r²SCAN run on δ′-dititanium nitride, (100)-oriented surface finished: adsorption energy of whole H2O in r2SCAN = -0.80 eV
r²SCAN run on SrNi3 (P6_3/mmc) finished: volume = 18.1 Å³ per atom
r²SCAN+rVV10, against HSE06's band edges run on CuAu-ordered InAlAs2 (P-4m2), Cu on Al's site finished: defect's deepest level, from the nearer band edge = 0.68 eV
r²SCAN run on ReBe8Sn3Si4P16 (I-4) finished: largest atomic moment = 0.43 μB, magnetisation = 0.00 T, lead of parallel spins over the best other order = -24 meV per magnetic atom
r²SCAN run on Ag2Zn2TeO6 (C2/m), neutral O vacancy, O-rich finished: formation energy = 2.22 eV
r²SCAN run on Ca7Cu16ZnS16 (C2), (100)-oriented surface finished: surface energy = 0.73 J/m²
r²SCAN run on BaPb7Zr4Ti4O24 (Fmm2), (113) surface finished: surface energy = 1.10 J/m²
the study of a defect (r²SCAN+rVV10, against HSE06's band edges) run on ordered ZnTe0.75Se0.25 (P-43m), point defect Li_i finished: defect's formation energy in mid-gap, under the growth that favours it = 0.48 eV, interstitial's formation energy in mid-gap, from its element = -0.82 eV